DFT results

displacement of 2 H₂O from aqueous [Fe(H₂O)₆]³⁺ by one C₅H₇NO₄²⁻ ion to form [Fe(C₅H₈NO₄)(OH)(H₂O)₃]⁺, ligand, in any protonation state: L-glutamate by r2SCAN-D4/SMD//B3LYP-D4 with no outer waters (remark: the same calculation in ωB97M-V/SMD missed its lab check; the method's mean absolute error on like measurements is 10.1 log units) -> log10 of the binding constant at 25 °C 35.9
H-passivated Ge(110), reaction GaCH3(g) + H* → GaH(CH3)* (insertion in a surface bond) at a surface Ge atom, surface supercell of 1.36 nm² by r2SCAN+rVV10 -> zero-point correction to the activation barrier (from the adsorbed state) 0.01 eV, zero-point correction to the transition-state energy (relative to the separated reactants) 0.03 eV, zero-point correction to the adsorption energy before reaction 0.02 eV, zero-point correction to the reaction energy (from the separated reactants to the product) 0.08 eV
a-Ga-Zn-O (cation ratio Ga:Zn = 2:1), O atom (neighbours Ga at 1.85 Å (which has 4 O), Ga at 1.91 Å (4 O), Zn at 2.07 Å (4 O), Zn at 2.36 Å (5 O)), pristine, quenched model 3, 1 eV broadening, energies calibrated against the measured ZnO peak by r2SCAN with half a core hole (remark: not checked against measurements; a learned potential made the glass) -> peak cross-section of the O K-edge absorption (1st of 2 peaks) 1.41 Mb, peak cross-section of the O K-edge absorption (2nd of 2 peaks) 0.57 Mb
β-PbF2(111), reaction Pb* + TMEDA(g) → Pb(TMEDA)* (TMEDA = tetramethylethylenediamine) at a top Pb atom (originally bonded to 7 F), 1.35 nm² cell by HSE06-D3(BJ)//r2SCAN+rVV10 (remark: not checked against measurements) -> reaction energy of the ligand's uptake -1.14 eV
α-cristobalite SiO₂(101) with 4.9 Q³ silanols/nm², surface O atom (bonded to H and Si, and to Ni of the adsorbate; 0.3 Å below the adsorbate-free surface's top heavy atom) beside the adsorbed product of the step O-Ni(C5H5)* + H2S → O-Ni(SH)* + CpH (earlier: NiCp2 binds at O-H and loses Cp as CpH), areal coverage of 0.61 per square nanometer by r2SCAN on r2SCAN+rVV10 geometries (remark: the product may have lower forms) -> Bader charge of O (ground state) -1.40 e, Bader charge of O (with the core hole, counting its charge) -0.89 e
chlorinated monoclinic HfO2(-111), with 2.3 terminal Cl and 6.9 bridging Cl per nm², surface Hf atom (bonded to 4 O and 3 Cl, and to O of the adsorbate; 1.9 Å below the adsorbate-free surface's top heavy atom) beside intact adsorbed HCOOH, coverage 0.76 per nm² by PBEsol ΔSCF on r2SCAN+rVV10 geometries (remark: its lab check passed, but had no case like this; less sure for a transition metal in a compound) -> core-level Hf 4f7/2 binding-energy shift (relative to the substrate's own line) 0.36 eV
otherwise clean GaSb(110), reaction AsH2* → AsH* + H* (decomposition of an adsorbed fragment; the group's H moves to a surface Sb atom that is three or more bonds from its site, and its As atom bonds to a surface Ga atom that is two bonds from its site) at two bonded surface atoms (Ga-AsH2 and Sb-H), 1.58 nm² cell by rev-vdW-DF2//r2SCAN+rVV10 (remark: r2SCAN+rVV10 missed its lab check on barriers; the surface rearranged as it relaxed) -> activation barrier 1.38 eV, reverse barrier 0.23 eV
Co [P63/mmc], C trapped at a vacancy, ferromagnetic, vacancies in equilibrium, under 1 bar each of CH4 and H2, if no compound forms by RPBE (remark: not checked against measurements) -> log10 of the solubility in C atoms per host atom (100 °C) -39.2, log10 of the solubility in C atoms per host atom (400 °C) -19.0, log10 of the solubility in C atoms per host atom (800 °C) -9.4
interstitial hydrogen in amorphous indium tin zinc oxide (In:Sn:Zn = 1:1:1), O–(3 In, 1 Zn) sites, mean value by DFT-r2SCAN (remark: a learned potential made the glass; not checked against measurements) -> energy relative to the average O site (charge +1) -0.04 eV
uncoated GaN(101̄0) substrate, ordered monolayer of the carboxylic acid C12H24O2 (R-COOH → RCOO* + H*, R = undecyl, H* on a surface anion) by optB88-vdW on rev-vdW-DF2 geometries (remark: not checked against measurements; a small difference, which magnifies errors) -> reaction energy per added molecule (on going from 2.43 to 3.04 per nm², negative if favourable) -4.8 eV, reaction energy per added molecule (on going from 3.04 to 4.06 per nm², negative if favourable) -3.5 eV
a-Ga-Zn-O (cation ratio Ga:Zn = 1:5), O atom (bonded to 4 Zn; 3.61 Å from the defect) at an O vacancy holding one H (charge -1; as H on metal; the missing O was bonded to 2 Ga and 1 Zn; nearest metals Ga at 1.4 Å, Ga at 1.6 Å, Zn at 1.7 Å, Zn at 3.2 Å and Zn at 3.3 Å) by DFT-r2SCAN (remark: such values missed their lab check; a learned potential made the glass; it may ionize in a larger cell; metals trap two of the electrons, and in HSE06 such forms are almost never as stable as charge +1) -> quadrupole coupling C_Q of ¹⁷O 4.54 MHz, field-gradient asymmetry η 0.21
dissociation of adsorbed NH₃ into adsorbed NH₂ and H on Mo(110) at an EtCp precoverage of 2.3 nm⁻², A = 1.75 nm² by harmonic transition-state theory on RPBE//rev-vdW-DF2 (remark: any barrier to entering the layer is left out) -> log10 of the reaction probability per collision from the gas (300 °C, if the layer doesn't block it) -9.6
w-aluminum nitride, Ni_Al, charge -2, spin 1/2, about Cs symmetry, nucleus: Al with 4 N at 1.88 to 1.89 Å, 5.06 Å from the atom with the most spin by DFT-HSE06 (remark: the isotropic part lacks core polarization) -> isotropic ²⁷Al hyperfine coupling a 3.49 MHz, axial ²⁷Al hyperfine coupling b (A∥ = a + 2b) 0.43 MHz
sublimation 1/2 In2(tBu)4(C2H6NO)2(s) → InC10H24NO(g) (C2H6NO has SMILES CN(C)[O-]), molecular solid in P1̄, primitive cell of 2 formula units, assumed to pack like the corresponding gallium compound by r2SCAN-D4//rev-vdW-DF2 (remark: the same calculation in rev-vdW-DF2 missed its lab check on differences between like compounds; the real compound may be bridged, and far less volatile) -> static sublimation energy (no vibrations) 145.2 kJ/mol, sublimation enthalpy at 298 K (estimated as the static energy minus 2RT) 140.3 kJ/mol
rutile GeO2 [P42/mnm], La on Ge's site, with chemical potentials relative to the elements of 0 eV for La and 0 eV for Ge by r2SCAN with HSE06 band edges (remark: not converged with the cell's size; not checked against measurements) -> formation energy with Fermi level at valence band top (charge 0) 1.67 eV, formation energy with Fermi level at valence band top (charge -1) 2.84 eV, formation energy with Fermi level in mid gap 0.97 eV
sapphire (aluminum oxide), (Ga_Al–V_Al) defect complex, charge 0, spin 3/2, about C1 symmetry, nucleus: O with 4 Al at 1.86 to 2.07 Å, 5.56 Å from the atom with the most spin by r2SCAN on HSE06 geometries (remark: a state with opposed spins is lower; the ground state is unsure) -> quadrupole coupling eQVzz/h of ¹⁷O 3.37 MHz, net spin on the atom (in its Voronoi cell) 0.152 electrons